First-principles data

formula  case  theory  remark  result
In-Ga-Zn oxide (amorphous, 2:3:1 metal atomic ratio)  O atom (bonded to 3 Ga; 3.09 Å from the defect) at an O vacancy (charge 0; the missing O was bonded to 1 In and 2 Ga; nearest metals Ga at 1.6 Å, Ga at 1.6 Å, In at 2.3 Å, Ga at 3.5 Å and Ga at 3.8 Å)  LAK on r2SCAN geometries  such values missed their lab check; a learned potential made the glass  nuclear quadrupole coupling constant C_Q of ¹⁷O 5.40 MHz
initially clean amorphous InGaZnO4 after adsorption of 6.0 HCl/nm²  removal of one surface atom as H2O(g), 1.16 nm² cell  rev-vdW-DF2//r2SCAN+rVV10  not checked against measurements; a rebuilt layer, which a real surface needn't reach; an upper bound; one patch of a glass that a learned potential made  E_removal (easiest site found, any ligands from the surface) 0.76 eV